First-principles data

| Compound | Case | Theory | Remark | log10 of the forward rate coefficient in s⁻¹ at 200 °C | log10 of the forward rate coefficient in s⁻¹ at 300 °C | log10 of the forward rate coefficient in s⁻¹ at 400 °C |
|---|---|---|---|---|---|---|
| reaction MoH2Cp2* → MoH2(cyclo[CCHCHCHCH])(Cp)* + H* on Mo(110) precovered with 11.4 O per nm² | surface cell area 1.75 nm² | harmonic transition-state theory on RPBE//rev-vdW-DF2 | the layer has a lower arrangement that the search missed; the barrier may be far too high, as the path may not begin at the reactant's lowest pose; the layer rearranges into a higher form than its reference, and a lower one may exist; may be too fast, as any rise to the separated fragments isn't counted; the reactant is unbound in this method, so this means little | 4.4 | 6.1 | 7.4 |